DFT results

crystal  symmetry  case  functional  remark  result
reaction Ni(CH2CHCH2)Cp(g) + 2/3 Si3H8(g) → NiSi2(s) + 4 C2H2(g) + 11/3 H2(g)  -  -  RPBE//rev-vdW-DF2  this method missed its lab check, putting depositions too far uphill  reaction energy (electronic) 6.42 eV; ΔG at 200 °C with each gas at 1 bar 1.96 eV; ΔG at 300 °C with each gas at 1 bar 1.16 eV; ΔG at 400 °C with each gas at 1 bar 0.34 eV
RuSi (ruthenium monosilicide)  Pm-3m  freestanding 1.02 nm thick membrane with (100) surface orientation, made, 7 atomic layers thick, Si-terminated top and bottom, current in the [010] direction at 300 K  r²SCAN  not checked against measurements; magnetic here, unlike the bulk, perhaps spuriously; functionals differ widely on its moments  width-normalized ballistic conductance at ΔEF = -0.2 eV 8.03 G₀/nm; width-normalized ballistic conductance at ΔEF = -0.1 eV 7.38 G₀/nm; width-normalized ballistic conductance at ΔEF = +0.1 eV 7.87 G₀/nm; width-normalized ballistic conductance at ΔEF = +0.2 eV 8.58 G₀/nm